Within LAK on r2SCAN geometries, an In atom (neighbours O at 2.14, 2.14, 2.15, 2.19, 2.23 and 2.48 Å; nearest metal Ga at 3.09 Å; 3.83 Å from the defect) at an O vacancy holding one H (charge 0; as H on metal; the missing O was bonded to 2 Ga and 1 Zn; nearest metals Zn at 1.7 Å, Ga at 1.7 Å, Ga at 2.7 Å, Ga at 3.6 Å and In at 3.8 Å) in low-density a-InGaZnO$_4$ (ρ = 4.75 g/cm³) (remark: a learned potential made the glass; it may ionize in a larger cell; this form is never the stable one in HSE06) is found to have a site-projected s spin magnetisation (PAW sphere) of 0.005 electrons, an atomic p spin population (PAW sphere) of 0.002 electrons and a n$_d$↑ − n$_d$↓ in the atom's PAW sphere of 0.001 electrons.